HSE06 gives Sn2Cd3SeTe4 (space group Cm) a theoretical bandgap of 1.21 eV.
r2SCAN gives ScRuZn5 (space group P4/mmm) (-2.4% biaxial strain in the (001) plane) a V/N of 16.4 A^3/atom.